Calculations on ZnAgHf in #187 with LDA (remark: doubtful: it includes the strain energy of another functional's geometry) yield an E_f of -0.14 eV per atom.

Calculations on Cu2Zn2MnZr in #44 with LDA yield an E_f of -0.09 eV per atom.

Calculations on CuY2La in #123 with mBEEF (remark: doubtful: it includes the strain energy of another functional's geometry) yield an E_f of -0.12 eV per atom.

Calculations on CoPtCu in I4mm with PET-OMat-S (machine-learned potential) yield an E_f of -0.01 eV per atom.

With PET-OMat-S (machine-learned potential), we obtain for Zn2Hg2MgTe5 in #119 an E_f of -0.42 eV per atom.

With MS1, we obtain for Cu3KRb2As2 in #166 an E_f of -0.27 eV per atom.

With SevenNet-l3i5 (machine-learned potential), we obtain for TlY2CsSe4 in #187 an E_f of -1.57 eV per atom.

Calculations on Hf4O in #43 with HSE (remark: doubtful: it includes the strain energy of another functional's geometry) yield an E_f of -1.12 eV per atom.